{"formula": "Co2S3Sn3", "sg": "No. 148", "xc": "DFT-r2SCAN", "number of 3d electrons per cobalt atom in filled states": 8.0, "DOS-weighted average of E − E_VBM over occupied Co 3d states [eV]": -1.67, "number of 5s electrons per tin atom in filled states": 1.5, "DOS-weighted average of E − E_VBM over occupied Sn 5s states [eV]": -7.14, "number of 5p electrons per tin atom in filled states": 2.2, "number of 3p electrons per sulfur atom in filled states": 4.5}
{"formula": "AgGe13Si17P", "sg": "Pm", "xc": "DFT-r2SCAN", "number of 3p electrons per silicon atom in filled states": 2.7, "occupied Si 3p band center relative to the Fermi level [eV]": -4.11, "number of 3p electrons per phosphorus atom in filled states": 3.8, "occupied P 3p band center relative to the Fermi level [eV]": -3.56}
{"formula": "F7In2K", "sg": "No. 71", "xc": "DFT-r2SCAN", "number of 2p electrons per fluorine atom in filled states": 5.7, "DOS-weighted average of E − E_VBM over occupied F 2p states [eV]": -1.54}
{"formula": "YCrPaO6", "sg": "P312", "xc": "DFT-r2SCAN", "number of 4d electrons per yttrium atom in filled states": 1.2, "DOS-weighted average of E − E_VBM over occupied Y 4d states [eV]": -3.28, "number of 3d electrons per chromium atom in filled states": 3.9, "DOS-weighted average of E − E_VBM over occupied Cr 3d states [eV]": -2.88, "number of 6d electrons per protactinium atom in filled states": 1.5, "DOS-weighted average of E − E_VBM over occupied Pa 6d states [eV]": -3.68}
{"formula": "Cl2Po2Th", "sg": "No. 12", "xc": "r²SCAN+rVV10", "number of 6d electrons per thorium atom in filled states": 2.2, "number of 5f electrons per thorium atom in filled states": 0.6, "occupied Th 5f band center relative to the Fermi level [eV]": -2.70, "number of 6p electrons per polonium atom in filled states": 4.1, "occupied Po 6p band center relative to the Fermi level [eV]": -2.32, "number of 3p electrons per chlorine atom in filled states": 5.3}
{"formula": "BiSn4S7", "sg": "Cm", "xc": "r²SCAN+rVV10", "number of 3p electrons per sulfur atom in filled states": 4.6, "occupied S 3p band center relative to the Fermi level [eV]": -3.59}
{"formula": "Ce2O7Pa2", "sg": "No. 227", "xc": "DFT-r2SCAN", "number of 5f electrons per protactinium atom in filled states": 1.6, "DOS-weighted average of E − E_VBM over occupied Pa 5f states [eV]": -3.53, "number of 2p electrons per oxygen atom in filled states": 4.6, "DOS-weighted average of E − E_VBM over occupied O 2p states [eV]": -5.32}
{"formula": "Gd2NaO6Ru", "sg": "No. 14", "xc": "DFT-r2SCAN", "number of 2p electrons per oxygen atom in filled states": 4.9, "DOS-weighted average of E − E_VBM over occupied O 2p states [eV]": -2.59}
{"formula": "BaPRbTe4", "sg": "No. 11", "xc": "r²SCAN+rVV10", "number of 4p electrons per rubidium atom in filled states": 6.0, "DOS-weighted average of E − E_VBM over occupied Rb 4p states [eV]": -11.30, "number of 5p electrons per barium atom in filled states": 6.0, "DOS-weighted average of E − E_VBM over occupied Ba 5p states [eV]": -13.12, "number of 3p electrons per phosphorus atom in filled states": 3.2, "DOS-weighted average of E − E_VBM over occupied P 3p states [eV]": -5.67}
{"formula": "C14H16CoO9", "sg": "No. 2", "xc": "r²SCAN+rVV10", "number of 2p electrons per oxygen atom in filled states": 4.7, "DOS-weighted average of E − E_VBM over occupied O 2p states [eV]": -5.42}
{"formula": "LaNi2GaP", "sg": "P4/nmm", "xc": "DFT-r2SCAN", "number of 5d electrons per lanthanum atom in filled states": 2.3, "occupied La 5d band center relative to the Fermi level [eV]": -2.89, "number of 4f electrons per lanthanum atom in filled states": 0.2, "occupied La 4f band center relative to the Fermi level [eV]": -1.96, "number of 3d electrons per nickel atom in filled states": 8.9, "occupied Ni 3d band center relative to the Fermi level [eV]": -1.88}
{"formula": "Ba4Ga4Pt", "sg": "No. 137", "xc": "DFT-r2SCAN", "number of 4p electrons per gallium atom in filled states": 2.6, "occupied Ga 4p band center relative to the Fermi level [eV]": -1.94}
{"formula": "Fe6Ge2Si", "sg": "No. 189", "xc": "DFT-r2SCAN", "number of 3d electrons per iron atom in filled states": 6.9, "occupied Fe 3d band center relative to the Fermi level [eV]": -2.86, "number of 4s electrons per germanium atom in filled states": 1.5, "occupied Ge 4s band center relative to the Fermi level [eV]": -10.09, "number of 4p electrons per germanium atom in filled states": 3.2, "occupied Ge 4p band center relative to the Fermi level [eV]": -4.64}
{"formula": "Al2Au2LaMg", "sg": "No. 164", "xc": "DFT-r2SCAN", "number of 5d electrons per lanthanum atom in filled states": 2.2, "occupied La 5d band center relative to the Fermi level [eV]": -2.06, "number of 4f electrons per lanthanum atom in filled states": 0.1, "occupied La 4f band center relative to the Fermi level [eV]": -1.85, "number of 5d electrons per gold atom in filled states": 9.6, "occupied Au 5d band center relative to the Fermi level [eV]": -5.39}
{"formula": "AmO6RuSr2", "sg": "No. 14", "xc": "DFT-r2SCAN", "number of 6d electrons per americium atom in filled states": 1.5, "occupied Am 6d band center relative to the Fermi level [eV]": -4.45, "number of 5f electrons per americium atom in filled states": 6.1, "occupied Am 5f band center relative to the Fermi level [eV]": -1.48, "number of 4d electrons per ruthenium atom in filled states": 5.8, "occupied Ru 4d band center relative to the Fermi level [eV]": -4.13}
{"formula": "C16H15F6N2P", "sg": "No. 2", "xc": "r²SCAN+rVV10", "number of 2p electrons per nitrogen atom in filled states": 3.0, "DOS-weighted average of E − E_VBM over occupied N 2p states [eV]": -6.20, "number of 2p electrons per fluorine atom in filled states": 5.6, "DOS-weighted average of E − E_VBM over occupied F 2p states [eV]": -4.61}